Ga2CaTe4 in P4/nbm, no. 125 by r²SCAN+rVV10 → magnetization M 0.00 μ_B/atom
Al3PtNi in P-3m1, no. 164 by r²SCAN → magnetization M 0.00 μ_B/atom
LiNaTe in Pnma, no. 62 by r²SCAN → magnetization M 0.00 μ_B/atom
ReCaO3 in R-3, no. 148 by r²SCAN → magnetization M 0.00 μ_B/atom
double perovskite ReMgSr2O6 by PBE → magnetization M 0.10 μ_B/atom
α-MgLiP by r²SCANh → magnetization M 0.00 μ_B/atom
Cd2CsSe3 in P1, no. 1 by r²SCAN+rVV10 → magnetization M 0.00 μ_B/atom
aluminate sodalite Al6Sr4O12S by r²SCAN → magnetization M 0.00 μ_B/atom
Ca3Ba3P2S4 in P-62m, no. 189 by HSEsol → magnetization M 0.00 μ_B/atom
LaRhSi in P213 by r²SCAN+rVV10 → magnetization M 0.00 μ_B/atom
WTlF6 in R-3m, no. 166 by HSE06 → magnetization M 0.12 μ_B/atom
Co8PdPt in P4/m by r²SCAN → magnetization M 1.59 μ_B/atom
blue gold (In2Au) by PBEsol → magnetization M 0.00 μ_B/atom
YLF (YLF) by r²SCAN → magnetization M 0.00 μ_B/atom
PdRaI4 in P2_1/c, no. 14 by r²SCAN+rVV10 → magnetization M 0.00 μ_B/atom
ZnCe2As4 in P-4m2, no. 115 by PBE → magnetization M 0.00 μ_B/atom